Tl2FeP2O6 (C2/m) by r2SCAN+U -> formation energy -1.86 eV per atom
TaVGeC (P-6m2) by DFT (r2SCAN) -> formation energy -0.51 eV per atom
LaCuTe2 (P-421m) by r2SCAN+rVV10 -> formation energy -1.00 eV per atom
Li<sub>2</sub>CuCo<sub>2</sub>O<sub>6</sub> (No. 12) by r2SCAN+U -> formation energy -1.34 eV per atom
K<sub>2</sub>SnTe<sub>3</sub> (No. 64) by r2SCAN+rVV10 -> formation energy -0.84 eV per atom
Mg<sub>2</sub>RuGe (No. 194) by DFT (r2SCAN) -> formation energy -0.26 eV per atom
MgCr3(SO4)3(SeO4)3 (P1) by r2SCAN+U -> formation energy -1.51 eV per atom
Tl<sub>2</sub>Zr(BO<sub>3</sub>)<sub>2</sub> (No. 166) by r2SCAN+rVV10 -> formation energy -2.48 eV per atom
YbNi<sub>2</sub>H<sub>6</sub> (No. 191) by DFT (r2SCAN) -> formation energy -0.37 eV per atom
Y<sub>2</sub>Au<sub>6</sub>Al<sub>3</sub> (No. 167) by DFT (r2SCAN) -> formation energy -0.73 eV per atom
ScZr<sub>2</sub>Ir<sub>3</sub> (No. 123) by DFT (r2SCAN) -> formation energy -0.95 eV per atom
Mg<sub>3</sub>Ni<sub>2</sub>In<sub>4</sub> (No. 12) by DFT (r2SCAN) -> formation energy -0.11 eV per atom
NaAgFeCl<sub>4</sub> (No. 24) by r2SCAN+U -> formation energy -1.26 eV per atom
La<sub>6</sub>Si<sub>2</sub>SbTe<sub>3</sub> (No. 12) by r2SCAN+rVV10 -> formation energy -1.50 eV per atom
MnP<sub>4</sub>O<sub>12</sub> (No. 60) by r2SCAN+U -> formation energy -2.22 eV per atom
La<sub>5</sub>Sn<sub>3</sub> (No. 140) by DFT (r2SCAN) -> formation energy -0.83 eV per atom
Cu<sub>2</sub>Si (No. 65) by DFT (r2SCAN) -> formation energy 0.04 eV per atom
ZrZn<sub>11</sub> (No. 141) by DFT (r2SCAN) -> formation energy -0.12 eV per atom
La<sub>2</sub>TiIr<sub>4</sub>Si<sub>3</sub> (No. 115) by DFT (r2SCAN) -> formation energy -1.09 eV per atom
BaSr<sub>3</sub>Pd<sub>2</sub>O<sub>4</sub>F<sub>4</sub> (No. 99) by DFT (r2SCAN) -> formation energy -2.82 eV per atom
ZrCu (No. 11) by DFT (r2SCAN) -> formation energy -0.13 eV per atom
Y<sub>11</sub>Au<sub>4</sub>Al<sub>9</sub> (No. 65) by DFT (r2SCAN) -> formation energy -0.61 eV per atom
(NH4)2B12H12 (Fm-3) by r2SCAN+rVV10 -> formation energy -0.27 eV per atom
La<sub>3</sub>Zn<sub>2</sub> (No. 123) by DFT (r2SCAN) -> formation energy -0.27 eV per atom